First-principles data

According to DFT (PBE), H–Si–Si(O)(O)–CH$_{3}$ dimer (strain ε = −0.5%) has a steric and strain contribution to the energy of 0.90 eV per dimer and an ionization energy (IE) of 3.98 eV.
According to DFT (PBE), the H$_{3}$CO–Si–CH$_{2}$–Si–NH$_{2}$ surface dimer under −1% strain has a steric and strain contribution to the energy of 0.69 eV per dimer and an ionization energy (IE) of 3.41 eV.
At the DFT (PBE) level, the HS–Si(O)(O)–CH$_{2}$–Si–F dimer under −1% strain shows a steric and strain contribution to the energy of 0.92 eV per dimer and an ionization energy (IE) of 4.93 eV.
At the DFT (PBE) level, a surface of H$_{3}$C–Si–NH–Si–H dimers at an applied strain of +2% shows a steric and strain contribution to the energy of 0.23 eV per dimer and an ionization energy (IE) of 3.53 eV.
At the DFT (PBE) level, a surface with NC–Si(O)–Si–H dimers under +1% strain shows a steric and strain contribution to the energy of 1.12 eV per dimer and an ionization energy (IE) of 7.07 eV.
At the DFT (PBE) level, the H$_{3}$CO–Si(NH)(O)–O–Si–CCH surface dimer at +1% strain shows a steric and strain contribution to the energy of 0.75 eV per dimer.
At the DFT (PBE) level, the NC–Si–O–Si–H dimer structure strained by +0.5% shows a steric and strain contribution to the energy of 0.30 eV per dimer and an ionization energy (IE) of 6.82 eV.
According to DFT (PBE), the dimer configuration with oxygen bridging F–Si on the left and Si(NH)–NH$_{2}$ on the right has a steric and strain contribution to the energy of 0.56 eV per dimer.
At the DFT (PBE) level, the −1%-strained NC–Si–NH–Si(CH$_{2}$)(O)–F dimer structure shows a steric and strain contribution to the energy of 1.71 eV per dimer and an ionization energy (IE) of 6.15 eV.
At the DFT (PBE) level, a surface of HO–Si(O)(O)–Si–CCH dimers at a strain of +1% shows a steric and strain contribution to the energy of 0.50 eV per dimer and an ionization energy (IE) of 4.28 eV.
At the DFT (PBE) level, the H–Si(O)–S–Si–CH$_{3}$ dimer under +0.5% strain shows a steric and strain contribution to the energy of 1.25 eV per dimer and an ionization energy (IE) of 4.77 eV.
At the DFT (PBE) level, the H$_{3}$CO–Si(O)(O)–CH$_{2}$–Si–Cl dimer under +1.5% strain shows a steric and strain contribution to the energy of 0.93 eV per dimer and an ionization energy (IE) of 4.00 eV.